Computed values

[ωB97M-V//PBE0-D3(BJ)] gas-phase reaction Te(SiMe3)Cl → TeCl + SiMe3 (remark: spin-orbit coupling is treated only roughly): enthalpy of bond dissociation at 298 K = 278.3 kJ mol⁻¹, reaction Gibbs free energy at 298 K and 1 bar = 232 kJ mol⁻¹, reaction Gibbs free energy at 500 K and 1 bar = 199 kJ mol⁻¹, reaction Gibbs free energy at 700 K and 1 bar = 166 kJ mol⁻¹
[r2SCAN-D4//PBE0-D3(BJ)] gas-phase reaction Fe(dmae)2 → Fe(dmae) + dmae, dmae: 2-dimethylaminoethoxo (remark: not checked against measurements; the functionals disagree widely; a ground state's spin is unsure): enthalpy of bond dissociation at 298 K = 422.1 kJ mol⁻¹
[ωB97M-V//PBE0-D3(BJ)] gas-phase reaction Cu(acac)(py) → Cu(acac) + pyridine, acac: acetylacetonato, py: pyridine (remark: this method missed its lab check): enthalpy of bond dissociation at 298 K = 124.9 kJ mol⁻¹, reaction Gibbs free energy at 298 K and 1 bar = 78 kJ mol⁻¹, reaction Gibbs free energy at 500 K and 1 bar = 43 kJ mol⁻¹, reaction Gibbs free energy at 700 K and 1 bar = 9 kJ mol⁻¹
[PBE0-D3(BJ)] gas-phase reaction SiMe2(OMe)2 → SiMe(OMe)2 + Me: enthalpy of bond dissociation at 298 K = 385.3 kJ mol⁻¹, entropy of reaction, ΔS_rxn (T = 298 K, P = 1 bar) = 168 J/(mol K)
[ωB97M(2)//PBE0-D3(BJ)] gas-phase reaction In(NMe2)2(OH) → In(NMe2)2 + OH (remark: not checked against measurements): enthalpy of bond dissociation at 298 K = 365.8 kJ mol⁻¹
[CCSD(T)//PBE0-D3(BJ)] gas-phase reaction Ag(hfac)(PMe3) → Ag(hfac) + PMe3, hfac: hexafluoroacetylacetonato (remark: not checked against measurements): enthalpy of bond dissociation at 298 K = 170.2 kJ mol⁻¹
[ωB97M(2)//PBE0-D3(BJ)] gas-phase reaction Si(OH)(OMe)3 → Si(OH)(OMe)2 + OMe (remark: not checked against measurements): enthalpy of bond dissociation at 298 K = 519.3 kJ mol⁻¹
[r2SCAN-D4//PBE0-D3(BJ)] gas-phase reaction Ag(hfac)(PH3) → Ag(hfac) + PH3, hfac: hexafluoroacetylacetonato (remark: not checked against measurements): enthalpy of bond dissociation at 298 K = 140.5 kJ mol⁻¹
[CCSD(T)//PBE0-D3(BJ)] gas-phase reaction Mo(NH2)4 → Mo(NH2)3 + NH2 (remark: not checked against measurements): enthalpy of bond dissociation at 298 K = 293.2 kJ mol⁻¹
[ωB97M-V//PBE0-D3(BJ)] gas-phase reaction Ti(NEtMe)(OMe)3 → Ti(OMe)3 + NEtMe (remark: not checked against measurements; unsure, as CCSD(T) disagrees): enthalpy of bond dissociation at 298 K = 275.0 kJ mol⁻¹, reaction Gibbs free energy at 298 K and 1 bar = 209 kJ mol⁻¹, reaction Gibbs free energy at 500 K and 1 bar = 163 kJ mol⁻¹, reaction Gibbs free energy at 700 K and 1 bar = 117 kJ mol⁻¹
[CCSD(T)//PBE0-D3(BJ)] the gas-phase reaction Ti(NMe2)4(NHMe2) → Ti(NMe2)4 + HNMe2 (remark: not checked against measurements; a ligand is only loosely held): enthalpy of bond dissociation at 298 K = 23.3 kJ mol⁻¹
[CCSD(T)//PBE0-D3(BJ)] gas-phase reaction Ta(CH2SiMe3)Cl4 → TaCl4 + CH2SiMe3: enthalpy of bond dissociation at 298 K = 250.3 kJ mol⁻¹
[ωB97M(2)//PBE0-D3(BJ)] the gas-phase reaction SnH3(OiPr) → SnH3 + OiPr (remark: not checked against measurements): enthalpy of bond dissociation at 298 K = 334.0 kJ mol⁻¹
[r2SCAN-D4//PBE0-D3(BJ)] the gas-phase reaction AlCl2(OCH2CF3) → AlCl2 + OCH2CF3 (remark: not checked against measurements): enthalpy of bond dissociation at 298 K = 463.2 kJ mol⁻¹
[ωB97M-V//PBE0-D3(BJ)] the gas-phase reaction BH3(CO) → BH3 + CO (remark: this method missed its lab check): enthalpy of bond dissociation at 298 K = 108.2 kJ mol⁻¹, reaction Gibbs free energy at 298 K and 1 bar = 68 kJ mol⁻¹, reaction Gibbs free energy at 500 K and 1 bar = 40 kJ mol⁻¹, reaction Gibbs free energy at 700 K and 1 bar = 13 kJ mol⁻¹
[r2SCAN-D4//PBE0-D3(BJ)] gas-phase reaction GaMe3(NCMe) → GaMe3 + MeCN, NCMe: acetonitrile (remark: this method missed its lab check): enthalpy of bond dissociation at 298 K = 44.0 kJ mol⁻¹
[PBE0-D3(BJ)] gas-phase reaction SiH3(GeH3) → SiH3 + GeH3: enthalpy of bond dissociation at 298 K = 298.4 kJ mol⁻¹, entropy of reaction, ΔS_rxn (T = 298 K, P = 1 bar) = 155 J/(mol K)
[PBE0-D3(BJ)] gas-phase reaction HfF(OH)3 → Hf(OH)3 + F (remark: not checked against measurements): enthalpy of bond dissociation at 298 K = 646.9 kJ mol⁻¹, entropy of reaction, ΔS_rxn (T = 298 K, P = 1 bar) = 128 J/(mol K)
[ωB97M(2)//PBE0-D3(BJ)] the gas-phase reaction AlMe2(OH) → AlMe2 + OH (remark: not checked against measurements): enthalpy of bond dissociation at 298 K = 550.2 kJ mol⁻¹
[ωB97M-V//PBE0-D3(BJ)] the gas-phase reaction Si(allyl)Cl3 → SiCl3 + allyl (remark: not checked against measurements): enthalpy of bond dissociation at 298 K = 328.2 kJ mol⁻¹, reaction Gibbs free energy at 298 K and 1 bar = 278 kJ mol⁻¹, reaction Gibbs free energy at 500 K and 1 bar = 241 kJ mol⁻¹, reaction Gibbs free energy at 700 K and 1 bar = 205 kJ mol⁻¹
[PBE0-D3(BJ)] gas-phase reaction ZrCl3Br → ZrCl3 + Br (remark: not checked against measurements): enthalpy of bond dissociation at 298 K = 406.6 kJ mol⁻¹, entropy of reaction, ΔS_rxn (T = 298 K, P = 1 bar) = 133 J/(mol K)
[r2SCAN-D4//PBE0-D3(BJ)] the gas-phase reaction TaCl4(OEt) → TaCl4 + OEt (remark: not checked against measurements): enthalpy of bond dissociation at 298 K = 381.6 kJ mol⁻¹
[r2SCAN-D4//PBE0-D3(BJ)] the gas-phase reaction ZnCl(SH) → ZnCl + SH (remark: not checked against measurements): enthalpy of bond dissociation at 298 K = 342.4 kJ mol⁻¹
[PBE0-D3(BJ)] the gas-phase reaction BCl3(NH2Me) → BCl3 + MeNH2 (remark: this method missed its lab check): enthalpy of bond dissociation at 298 K = 129.2 kJ mol⁻¹, entropy of reaction, ΔS_rxn (T = 298 K, P = 1 bar) = 164 J/(mol K)
[CCSD(T)//PBE0-D3(BJ)] gas-phase reaction HfPh(OMe)3 → Hf(OMe)3 + Ph (remark: not checked against measurements): enthalpy of bond dissociation at 298 K = 364.3 kJ mol⁻¹
[r2SCAN-D4//PBE0-D3(BJ)] the gas-phase reaction SiH3Br → SiH2Br + H: enthalpy of bond dissociation at 298 K = 360.9 kJ mol⁻¹
[ωB97M-V//PBE0-D3(BJ)] gas-phase reaction Zr(NMe2)4(PH3) → Zr(NMe2)4 + PH3 (remark: not checked against measurements): enthalpy of bond dissociation at 298 K = 16.7 kJ mol⁻¹, reaction Gibbs free energy at 298 K and 1 bar = -27 kJ mol⁻¹, reaction Gibbs free energy at 500 K and 1 bar = -58 kJ mol⁻¹, reaction Gibbs free energy at 700 K and 1 bar = -87 kJ mol⁻¹
[ωB97M(2)//PBE0-D3(BJ)] gas-phase reaction Zr(NH2)(NMe2)3 → Zr(NMe2)3 + NH2 (remark: not checked against measurements): enthalpy of bond dissociation at 298 K = 419.5 kJ mol⁻¹
[PBE0-D3(BJ)] gas-phase reaction B(NMe2)2(OiPr) → B(NMe2)2 + OiPr (remark: not checked against measurements): enthalpy of bond dissociation at 298 K = 510.5 kJ mol⁻¹, entropy of reaction, ΔS_rxn (T = 298 K, P = 1 bar) = 201 J/(mol K)
[ωB97M(2)//PBE0-D3(BJ)] gas-phase reaction Sr(iPrCp)2 → Sr(iPrCp) + iPrCp (remark: not checked against measurements): enthalpy of bond dissociation at 298 K = 371.2 kJ mol⁻¹
[PBE0-D3(BJ)] the gas-phase reaction Hf(NMe2)3(NEtMe) → Hf(NMe2)2(NEtMe) + NMe2 (remark: not checked against measurements): enthalpy of bond dissociation at 298 K = 377.8 kJ mol⁻¹, entropy of reaction, ΔS_rxn (T = 298 K, P = 1 bar) = 201 J/(mol K)
[ωB97M-V//PBE0-D3(BJ)] gas-phase reaction ZnEtCl → ZnEt + Cl: enthalpy of bond dissociation at 298 K = 454.4 kJ mol⁻¹, reaction Gibbs free energy at 298 K and 1 bar = 414 kJ mol⁻¹, reaction Gibbs free energy at 500 K and 1 bar = 386 kJ mol⁻¹, reaction Gibbs free energy at 700 K and 1 bar = 358 kJ mol⁻¹